Pt₈VW₂ (space group C2/m) by r²SCAN -> nearest-neighbour Pt–Pt distance 2.70 Å, distance between the nearest tungsten and platinum atoms 2.71 Å, distance between the nearest vanadium and platinum atoms 2.75 Å
K2TlSbCl6 (space group R3) by r²SCAN+rVV10 -> computed minimum direct band gap with spin-orbit coupling 2.46 eV
NiP₂RuSc (space group I4̄m2) by r²SCAN -> V/N 13.7 Å³ per atom
U4Os7Ge6 (space group Im-3m) by r²SCAN -> orbital-resolved DOS at E_F for U 6d (eV⁻¹ per U atom) 0.43, orbital-resolved DOS at E_F for U 5f (eV⁻¹ per U atom) 2.63, orbital-resolved DOS at E_F for Os 5d (eV⁻¹ per Os atom) 0.62, orbital-resolved DOS at E_F for Ge 4s (eV⁻¹ per Ge atom) 0.011, orbital-resolved DOS at E_F for Ge 4p (eV⁻¹ per Ge atom) 0.18